Calculated properties

AcCuZnP2 in P3m1 | DFT (r2SCAN) | computed minimum vertical gap between the valence and conduction bands: 0.84 eV | computed band gap including spin-orbit coupling: 0.29 eV
BaBi2Nb2O9 in I4/mmm | hybrid DFT (HSE06) | computed minimum vertical gap between the valence and conduction bands: 3.21 eV | computed band gap including spin-orbit coupling: 2.82 eV | computed minimum direct band gap with spin-orbit coupling: 3.15 eV; vs experiment: band gap 3.3 eV (tetragonal)
RbInSnCl4 in I4mm | r2SCAN+rVV10 | computed minimum vertical gap between the valence and conduction bands: 1.68 eV | computed band gap including spin-orbit coupling: 1.47 eV
SrNi4P6 in C2/c | DFT (r2SCAN) | computed minimum vertical gap between the valence and conduction bands: 0.42 eV
KMn3FeO8 in Cm | hybrid DFT (HSE06) | computed minimum vertical gap between the valence and conduction bands: 2.70 eV
Hf2ZrNi4Bi4 in I-42m | hybrid DFT (HSE06) | computed minimum vertical gap between the valence and conduction bands: 1.17 eV | computed band gap including spin-orbit coupling: 0.62 eV | computed minimum direct band gap with spin-orbit coupling: 1.08 eV
FeInF6 in P-31c | hybrid DFT (HSE06) | computed minimum vertical gap between the valence and conduction bands: 5.39 eV
AgZn2AlTe4 in I-42m | GW (G0W0@r2SCAN) | computed minimum vertical gap between the valence and conduction bands: 2.33 eV | renormalisation factor Z at the valence-band maximum: 0.78 | spectral weight of the quasiparticle peak at the CBM: 0.80 | computed band gap including spin-orbit coupling: 2.12 eV | computed minimum direct band gap with spin-orbit coupling: 2.12 eV
TmSCl in Pmmn | r2SCAN+rVV10 (remark: 4f levels left out) | computed minimum vertical gap between the valence and conduction bands: 3.26 eV
gamma-copper monobromide | hybrid DFT (HSE06) | computed minimum vertical gap between the valence and conduction bands: 2.20 eV | computed band gap including spin-orbit coupling: 2.18 eV; vs experiment: band gap 3.08 eV (γ, 0 K, direct), band gap 3.08 eV (direct)
NaVCl2F4 in C2/m | hybrid DFT (HSE06) | computed minimum vertical gap between the valence and conduction bands: 2.63 eV | computed band gap including spin-orbit coupling: 2.63 eV
Y2CClF in P3m1 | hybrid DFT (HSE06) | computed minimum vertical gap between the valence and conduction bands: 2.15 eV | computed band gap including spin-orbit coupling: 2.03 eV
Cs3Ce2US6 in C2/m | hybrid DFT (HSE06) | computed minimum vertical gap between the valence and conduction bands: 0.88 eV
pyrochlore Tl2Ru2O7 | hybrid DFT (HSE06) | computed minimum vertical gap between the valence and conduction bands: 1.13 eV
K3CeP2S8 in P21/c | hybrid DFT (HSE06) | computed minimum vertical gap between the valence and conduction bands: 3.45 eV
MnOCl in P21/m | r2SCAN+U+rVV10 | computed minimum vertical gap between the valence and conduction bands: 0.95 eV
MgCoIO6 in P312 | hybrid DFT (HSE06) | computed minimum vertical gap between the valence and conduction bands: 4.37 eV | computed band gap including spin-orbit coupling: 3.88 eV | computed minimum direct band gap with spin-orbit coupling: 4.37 eV
TlRuF5 in C2/c | hybrid DFT (HSE06) | computed minimum vertical gap between the valence and conduction bands: 2.42 eV
Rb3Ce(PO4)2 in P-3m1 | hybrid DFT (HSE06) | computed minimum vertical gap between the valence and conduction bands: 4.57 eV
C4H12AuN in P4/nmm | hybrid DFT (HSE06) | computed minimum vertical gap between the valence and conduction bands: 3.88 eV | computed band gap including spin-orbit coupling: 3.76 eV | computed minimum direct band gap with spin-orbit coupling: 3.76 eV
LaCdB5O10 in P21/c | hybrid DFT (HSE06) | computed minimum vertical gap between the valence and conduction bands: 6.52 eV | computed band gap including spin-orbit coupling: 6.47 eV
LiEu2Fe2N3 in C2/c | hybrid DFT (HSE06) | computed minimum vertical gap between the valence and conduction bands: 0.69 eV
Ba3U4N9 in R-3m | hybrid DFT (HSE06) | computed minimum vertical gap between the valence and conduction bands: 0.99 eV
NaLa(SO4)2·H2O in P3_121 | hybrid DFT (HSE06) | computed minimum vertical gap between the valence and conduction bands: 7.74 eV | computed band gap including spin-orbit coupling: 7.67 eV
Y5Os2O12 in C2/m | hybrid DFT (HSE06) | computed minimum vertical gap between the valence and conduction bands: 1.42 eV
K2NpI4Cl2 in C2/m | hybrid DFT (HSE06) | computed minimum vertical gap between the valence and conduction bands: 2.35 eV
KBaNbS4 in Pnma | hybrid DFT (HSE06) | computed minimum vertical gap between the valence and conduction bands: 2.97 eV | computed band gap including spin-orbit coupling: 2.97 eV
SrBi2O6 in P-31m | GW (G0W0@r2SCAN) | computed minimum vertical gap between the valence and conduction bands: 3.33 eV | renormalisation factor Z at the valence-band maximum: 0.72 | spectral weight of the quasiparticle peak at the CBM: 0.79 | computed band gap including spin-orbit coupling: 3.14 eV | computed minimum direct band gap with spin-orbit coupling: 3.34 eV; vs experiment: optical gap 2.0 eV (diffuse reflectance)
C22H24Er2O16 in P-1 | hybrid DFT (HSE06) (remark: 4f levels left out) | computed minimum vertical gap between the valence and conduction bands: 4.59 eV
C3H3N5O4 in P2_1/c | hybrid DFT (HSE06) | computed minimum vertical gap between the valence and conduction bands: 4.41 eV | computed band gap including spin-orbit coupling: 4.33 eV
Pb2Sb2Te5 in P-3m1 | hybrid DFT (HSE06) | computed minimum vertical gap between the valence and conduction bands: 0.69 eV | computed band gap including spin-orbit coupling: 0.13 eV | computed minimum direct band gap with spin-orbit coupling: 0.13 eV
β-oxovanadium(IV) sulfate | hybrid DFT (HSE06) | computed minimum vertical gap between the valence and conduction bands: 3.45 eV